DFT results

At the ensemble Monte Carlo (on r²SCAN's valleys corrected by HSE06, with an input set by hand) level, chalcopyrite copper gallium telluride (space group I-42d, tetragonal) (bands: hse06, direction: fastest, kelvin: 300, field: 20, length: 50, height: 0.45, screening: 0.0275) (remark: with an input chosen by hand) shows an average electron velocity over the first 50 nm at 20 kV/cm of 1.61 10⁷ cm/s and an electron mobility parallel to the electric field (Monte Carlo) of 1800 cm² V⁻¹ s⁻¹.
At the ensemble Monte Carlo (on r²SCAN's valleys corrected by HSE06) level, GeSiSe3 (space group C2/m) shows an average electron velocity over the first 50 nm at 20 kV/cm of 0.53 10⁷ cm/s and a drift velocity of electrons in an electric field of 20 kV/cm of 0.588 10⁷ cm/s.